At the r2SCAN with a full core hole level, an O atom (of a hydroxyl; neighbours Ga at 2.07 Å (which has 5 O), In at 2.23 Å (6 O), In at 2.25 Å (5 O); H at 0.978 Å; 0.98 Å from the defect) at interstitial H (charge +1; as a hydroxyl; nearest metals Ga at 2.5 Å, In at 2.7 Å, Zn at 2.7 Å, In at 2.9 Å and Ga at 2.9 Å) in amorphous 1:2:1 indium-gallium-zinc oxide (1 eV broadening, energies calibrated against the measured ZnO peak) (remark: such values missed their lab check; a learned potential made the glass) shows a leading-edge position of the O K-edge XAS at σ$_{abs}$ = 0.25 Mb of 533.65 eV, a center of mass of the O K-edge XAS spectrum between 528 and 548 eV of 539.68 eV, a X-ray absorption peak energy E$_{p}$ (O K edge, 1st of 3 peaks) of 536.3 eV, an energy of the 2nd of 3 peaks in the O K-edge XANES of 538.4 eV and an O K-edge photoabsorption peak location (no. 3 of 3) of 545.7 eV.
At the LAK with a full core hole on r2SCAN geometries level, an O atom (neighbours In at 2.02 Å (which has 5 O), In at 2.03 Å (6 O), In at 2.06 Å (5 O)) in In$_{2}$O$_{3}$ (amorphous) (quenched, defect-free, sample ID 2, 1 eV broadening applied, energy calibrant: measured ZnO peak) (remark: such values missed their lab check; a learned potential made the glass) shows a leading-edge position of the O K-edge XAS at σ$_{abs}$ = 0.25 Mb of 531.41 eV, a center of mass of the O K-edge XAS spectrum between 528 and 548 eV of 538.58 eV, a X-ray absorption peak energy E$_{p}$ (O K edge, 1st of 3 peaks) of 532.9 eV, an energy of the 2nd of 3 peaks in the O K-edge XANES of 539.7 eV and an O K-edge photoabsorption peak location (no. 3 of 3) of 545.4 eV.
At the LAK with a full core hole on r2SCAN geometries level, an O atom (neighbours Ga at 1.88 Å (which has 5 O), Ga at 1.89 Å (4 O), In at 2.17 Å (5 O)) in non-crystalline In-Ga oxide of metal composition In:Ga = 1:1 (quenched, defect-free, sample ID 1, 1 eV broadening applied, energy calibrant: measured ZnO peak) (remark: such values missed their lab check; a learned potential made the glass) shows a leading-edge position of the O K-edge XAS at σ$_{abs}$ = 0.25 Mb of 532.17 eV, a center of mass of the O K-edge XAS spectrum between 528 and 548 eV of 538.82 eV, a X-ray absorption peak energy E$_{p}$ (O K edge, 1st of 3 peaks) of 534.7 eV, an energy of the 2nd of 3 peaks in the O K-edge XANES of 537.9 eV and an O K-edge photoabsorption peak location (no. 3 of 3) of 544.6 eV.
According to r2SCAN with a full core hole, an O atom (neighbours Ga at 1.85 Å (which has 4 O), In at 2.12 Å (4 O), In at 2.17 Å (6 O)) in non-crystalline In-Ga oxide of metal composition In:Ga = 3:1 (quenched, defect-free, sample ID 2, 1 eV broadening applied, energy calibrant: measured ZnO peak) (remark: such values missed their lab check; a learned potential made the glass) has a leading-edge position of the O K-edge XAS at σ$_{abs}$ = 0.25 Mb of 531.93 eV, a center of mass of the O K-edge XAS spectrum between 528 and 548 eV of 537.93 eV, a X-ray absorption peak energy E$_{p}$ (O K edge, 1st of 3 peaks) of 533.5 eV, an energy of the 2nd of 3 peaks in the O K-edge XANES of 535.8 eV and an O K-edge photoabsorption peak location (no. 3 of 3) of 540.2 eV.